Formula	Symmetry	Case	Theory	Remark	Result
Sr2SiSe2S2	P21/m	holes	HSE06 + SOC	-	Seebeck coefficient at 600 K (doping 1e+18 per cm³) 666 μV/K; Seebeck coefficient at 600 K (doping 1e+19 per cm³) 468 μV/K; Seebeck coefficient at 600 K (doping 1e+20 per cm³) 271 μV/K; Seebeck coefficient at 600 K (doping 1e+21 per cm³) 92 μV/K
CaZn(AsO4)(OH)	P212121	electrons	r2SCAN + SOC	-	Seebeck coefficient at 600 K (doping 1e+18 per cm³) -474 μV/K; Seebeck coefficient at 600 K (doping 1e+19 per cm³) -279 μV/K; Seebeck coefficient at 600 K (doping 1e+20 per cm³) -110 μV/K
Zn2Sn2Sb3P	C2	holes	HSE06 + SOC	-	Seebeck coefficient at 600 K (doping 1e+18 per cm³) 448 μV/K; Seebeck coefficient at 600 K (doping 1e+19 per cm³) 269 μV/K; Seebeck coefficient at 600 K (doping 1e+20 per cm³) 132 μV/K
YAsSe	Pnma	electron transport	r2SCAN + SOC	The undoped crystal's own electrons and holes change the coefficient by 10 μV/K or more up to 10¹⁹ per cm³ at 300 K, up to 10¹⁹ at 600 K and up to 10²⁰ at 900 K, and the second set's often at heavier doping and lower temperature too. Those values hang on the gap, and on giving electrons and holes the same relaxation time. r2SCAN usually makes a gap too narrow. HSE06 gives these bands a gap of 0.10 eV	Seebeck coefficient at 600 K (doping 1e+18 per cm³) -103 μV/K; Seebeck coefficient at 600 K (doping 1e+19 per cm³) -147 μV/K; Seebeck coefficient at 600 K (doping 1e+20 per cm³) -136 μV/K; Seebeck coefficient at 600 K (doping 1e+21 per cm³) -38 μV/K